Computed values

formula; symmetry; theory; closest Fe–Ge contact distance [Å]; closest Sc–Ge contact distance [Å]
Sc2FeGe2; No. 12; r2SCAN meta-GGA; 2.34; 2.77